r2SCAN meta-GGA gives the neutral point defect V$_{\mathrm{Mg}}$ (site 3 of 3) in monoclinic SnMg$_3$SrN$_4$ [Cm] (27 atoms/cell) an avg. 1NN radial relaxation around the defect (+ outward, − inward) of 0.188 Å and a maximum host-atom displacement of 0.328 Å.
r2SCAN meta-GGA predicts that the neutral point defect V$_{\mathrm{Al}}$ (site 1 of 2) in tetragonal ordered In$_{0.25}$Ga$_{0.25}$Al$_{0.5}$N [P$\bar{4}$2c] (32 atoms/cell) has an avg. 1NN radial relaxation around the defect (+ outward, − inward) of 0.232 Å and a maximum host-atom displacement of 0.234 Å.
r2SCAN meta-GGA predicts that the neutral point defect V$_{\mathrm{Ir}}$ (10-fold site) in hexagonal Ir$_6$SrSiAs$_3$ [P$\bar{6}$m2] (33 atoms/cell) has an avg. 1NN radial relaxation around the defect (+ outward, − inward) of -0.040 Å and a maximum host-atom displacement of 0.092 Å.
r2SCAN meta-GGA gives a neutral Nb-on-Hf antisite (site 1 of 2) in Hf3Ta2NbC6 [P-1] (24-atom cell) an avg. 1NN radial relaxation around the defect (+ outward, − inward) of -0.018 Å and a maximum host-atom displacement of 0.019 Å.